Simulation summary

Si2N2O (Cmc21), He migration by the interstitial mechanism, path: the lowest for long-range travel along one line, charge 0
functional: PBEsol
remark: not checked against measurements
activation barrier for hopping: 0.21 eV
volume of migration, defined as +∂E_m/∂p: 1.4 Å^3
rate of change of the diffusion barrier with equibiaxial tensile strain in the (001) plane: -20 meV/%
dE_m/dε (uniaxial stress ∥ [100], tensile ε > 0): 5 meV/%

diffusion of the pair of substitutional Mn and a vacancy on Ru sites along the Σ5 (310)[001] symmetric tilt grain boundary in CsCl-type RuAl
functional: PBEsol
remark: not checked against measurements; a path might leave an antisite behind
activation energy for migration along [1-30]: 3.72 eV
minimum migration barrier over directions, relative to the bulk value: -1.22 eV
migration barrier in the easiest direction minus the bulk's, plus the segregation energy: -2.25 eV